AuSrP (P63/mmc, No. 194) | r2SCAN meta-GGA | calculated band gap E_g: 0.00 eV
rock-salt AlP (Fm-3m) | r2SCAN meta-GGA | calculated band gap E_g: 0.00 eV; vs expt.: AlP (F-43m): band gap = 2.45 eV (300 K, indirect)
FeRh2Al8 (Immm) | HSE06 hybrid DFT (remark: not the ground state) | calculated band gap E_g: 0.00 eV
NaAgIn2Te4 (I-42m), (100) surface, 9.6 Å film | HSE06 hybrid DFT | calculated band gap E_g: 1.27 eV